{"compound": "GaN", "system": "native nitrogen interstitial complexed with a manganese-for-gallium substitution, charge +1, spin 2, about Cs symmetry, nucleus: Ga with 4 N at 1.94 to 1.96 Å, 3.17 Å from the atom with the most spin, mean of 2 alike", "method": "PBEsol on HSE06 geometries", "remark": "a state with opposed spins is lower; not HSE06's ground state", "⁶⁹Ga quadrupole coupling constant [MHz]": 6.79, "net spin within the atom's Voronoi cell [electrons]": 0.012}